First-principles data

Crystal, Space group, System, Functional, Result
Fe1 Ni4 Y1, "Cmmm, no. 65", -, GGA-PBEsol, energy of formation -0.28 eV per atom
Li2MoO4 (lithium molybdate), "Fd-3m, no. 227", -, r2SCAN meta-GGA, Bader charge of O -1.13 e
As1 Cs1 Te2 Ti2, "P4/mmm, no. 123", "double counting: fixed, kelvin: 600", PBEsol+DMFT at 600 K with a fixed double counting, "magnetic ions' share of the states at the poorer edge of the gap by DMFT, taken as 0 if there is no gap or a wide band sets it 0.0 %"
Fe1 Ir1 O6 Sr2, "C2/m, no. 12", -, PBE+U, energy of formation -2.08 eV per atom
MnCl3 (manganese(III) chloride), "C2/m, no. 12", "double counting: following, kelvin: 600", PBEsol+DMFT at 600 K with no U on the anions, "magnetic ions' share of the states at the poorer edge of the gap by DMFT, taken as 0 if there is no gap or a wide band sets it 41 %"
Al1 In1 Mg2 S4, "I-42m, no. 121", -, r2SCAN meta-GGA, energy of formation -1.20 eV per atom
F5 K2 Ni1, "P4/mmm, no. 123", -, HSE06 hybrid DFT, largest atomic moment 0.85 μB; magnetisation 0.00 T; lead of parallel spins over the best other order -72 meV per magnetic atom
Co1 Cs2 O2, "C2/c, no. 15", -, r2SCAN meta-GGA, volume 24.2 Å³ per atom